Simulation summary

crystal; symmetry; case; functional; remark; result
(110) ordered Sc0.6Al0.4N surface; I4/mmm, No. 139; t_film = 6.5 Å; DFT (PBEsol); -; electron affinity 2.72 eV
HfZrGe2O8; I-4, No. 82; neutral H interstitial, 24-atom cell, chemical potentials of the pure elements; revPBE; doubtful: it includes the strain energy of another functional's geometry; formation energy 2.99 eV